First-principles data

| crystal | symmetry | case | theory | result |
|---|---|---|---|---|
| Ba2AgCu | R3m | -3% biaxial strain in the (11-20) plane, other dimensions held | DFT-r2SCAN | average nearest-neighbor distance 2.972 Å; shortest center-to-vertex distance in the Ba coordination polyhedron 3.323 Å; d$_{max}$ from Ba to its first coordination shell 3.408 Å |
| ordered Ba$_{0.25}$Ca$_{0.75}$S | Cmmm | under +1.5% shear between [001] and [100] | DFT-r2SCAN | average nearest-neighbor distance 2.877 Å; shortest center-to-vertex distance in the Ba coordination polyhedron 3.045 Å; d$_{max}$ from Ba to its first coordination shell 3.085 Å |
| Hg$_{6}$S$_{3}$Se$_{2}$Te | P3m1 | cell parameters taken from Cd$_{6}$S$_{3}$Se$_{2}$Te | DFT-r2SCAN | average nearest-neighbor distance 2.598 Å; ⟨d⟩ from the Hg site to its 4 NNs 2.635 Å |
| Rh$_{2}$TiHfBa$_{2}$As$_{4}$ | C222 | cell parameters taken from Ba$_{2}$HfTiRh$_{2}$P$_{4}$ | DFT-r2SCAN | average nearest-neighbor distance 2.679 Å; ⟨d⟩ from the As site to its 4 NNs 2.546 Å |
| AlZnPSe | R3m | +2.4% (0001) biaxial strain, out-of-plane dimension fixed | DFT-r2SCAN | average nearest-neighbor distance 2.396 Å; shortest center-to-vertex distance in the Zn coordination polyhedron 2.353 Å; d$_{max}$ from Zn to its first coordination shell 2.502 Å |
| Al$_{4}$PAsSb$_{2}$ | R3m | under +2.4% shear between [1-100] and [11-20] | DFT-HSE06 | average nearest-neighbor distance 2.491 Å; shortest center-to-vertex distance in the Sb coordination polyhedron 2.591 Å; d$_{max}$ from Sb to its first coordination shell 2.659 Å |
| Zr$_{3}$B$_{4}$ | Immm | cell parameters taken from Ti$_{3}$B$_{4}$ | DFT-r2SCAN | average nearest-neighbor distance 2.008 Å; mean distance between the Zr site and its first-shell neighbors 2.389 Å |
| RbCl$_{2}$ | I4/mmm | cell parameters taken from CsCl$_{2}$ | DFT-r2SCAN | average nearest-neighbor distance 2.711 Å; ⟨d⟩ from the Rb site to its 9 NNs 3.680 Å |
| In3Ga2P3As2 | Imm2 | +2% biaxial strain in the (001) plane, other dimensions held | DFT-HSE06 | average nearest-neighbor distance 2.520 Å; shortest center-to-vertex distance in the In coordination polyhedron 2.574 Å; d$_{max}$ from In to its first coordination shell 2.641 Å |
| inverse Heusler GaNiFe$_{2}$ | - | cell parameters taken from Fe$_{2}$NiSi | DFT-r2SCAN | average nearest-neighbor distance 2.435 Å; ⟨d⟩ from the Ga site to its 8 NNs 2.435 Å |
| TiWN | C2/m | cell parameters taken from WMoN | DFT-r2SCAN | average nearest-neighbor distance 2.089 Å; ⟨d⟩ from the Ti site to its 3 NNs 2.063 Å |
| Ag$_{4}$Rb$_{3}$KSe$_{4}$ | I4mm | under +1.8% shear between [001] and [110] | DFT-HSE06 | average nearest-neighbor distance 3.011 Å; shortest center-to-vertex distance in the K coordination polyhedron 3.380 Å; d$_{max}$ from K to its first coordination shell 3.453 Å |